First-principles data

## trigonal Sn2CdSeTe2 (space group P3m1)
AM05 results
mean atomic volume: 28.2 Å3/atom

## orthorhombic PbV3Ge4 (space group Amm2)
SevenNet-0 (machine-learned potential) results
remark: doubtful: it relaxed to a cell whose proportions differ from the given one's by over 8%
mean atomic volume: 17.1 Å3/atom